Simulation summary

r²SCAN+rVV10 predicts that Ag2 Cs1 Hf1 Rb1 Se4 in P2, no. 3 has a field gradient Vzz (Cs) of -2.52 ×10²¹ V/m², a field gradient's asymmetry (Cs) of 0.68, a quadrupole coupling size (Cs) of 0.209 MHz, a highest NQR line (Cs) of 0.043 MHz, a field gradient Vzz (Rb) of -2.39 ×10²¹ V/m² and a field gradient's asymmetry (Rb) of 0.70.